Calculated properties

At the r²SCAN level, the Mn-Rh-Cu compound MnRh14Cu [P4/mmm, tetragonal] shows a states at the Fermi level per eV per atom of its element (Mn 3d) of 0.53, a states at the Fermi level per eV per atom of its element (Rh 4d) of 1.28 and a states at the Fermi level per eV per atom of its element (Cu 3d) of 0.58.
According to r2SCAN+rVV10, lead zinc bromide (PbZnBr4) [I4_1/amd, tetragonal] has a distance to the next valence band of 0.00 eV.